We ran r²SCAN molecular dynamics on the recoil ejection of Al from the surface of bare Al(100) (kick 25° from the outward normal at a random open azimuth to the Al atom, which has 8 Al-Al bonds to the surface and is outermost, 1.27 nm² cell at 0 K, one trajectory after a recoil of 5.666 eV) and found that its kinetic energy of the Al along the normal (at 9.88 fs) is 4.37 eV, its kinetic energy of the Al along the normal (at 18.82 fs) is 3.99 eV, its kinetic energy of the Al along the normal (at 28.19 fs) is 3.58 eV, its kinetic energy of the Al along the normal (at 38.02 fs) is 3.11 eV, its kinetic energy of the Al along the normal (at 50.18 fs) is 2.50 eV and its kinetic energy of the Al along the normal (at 61.33 fs) is 1.97 eV.

We ran PBE0-D3(BJ)/SMD//B3LYP-D4 on Si–C bond scission in Si(CH3)3-CH3, a molecular model of low-k organosilicate glass, via acidic hydrolysis with H3O⁺ in water (3 extra explicit H2O, [etchant] = 1 M, dissociative mechanism) (remark: this method missed its lab check; probably too high, as the hydronium must stay beside the bond) and found that its Gibbs energy of the reactant complex relative to the separated reactants (25 °C) is 29.8 kJ/mol, its Gibbs energy of the first transition state relative to the separated reactants (Si-C breaks and H transfer, 25 °C) is 149.9 kJ/mol, its Gibbs energy of the intermediate relative to the separated reactants (with the bond broken and nothing in its place, 25 °C) is 133.0 kJ/mol, its Gibbs energy of the second transition state relative to the separated reactants (Si-O forms and H transfer, 25 °C) is 142.4 kJ/mol and its Gibbs energy of the product complex relative to the separated reactants (25 °C) is -52.1 kJ/mol.

We ran RPBE//rev-vdW-DF2 on cyclo[C(C(C)(CH3))CCC(CH2)CHCH]* → cyclo[C(C(C)(CH3))CCC(CH)CHCH]* + H* on Ru(0001) (remark: not checked against measurements) and found that its reaction energy (each species adsorbed separately) is 0.44 eV.

When a B_i center in monoclinic HfO2 [P2_1/c] (charge +1, C1 symmetry, local vibrational mode: the 2nd highest of 2, an asymmetric O-B-O stretch) is calculated with PBEsol at r²SCAN's lattice (remark: its lab check passed, but had no case like this), the harmonic wavenumber is 1010 cm-1.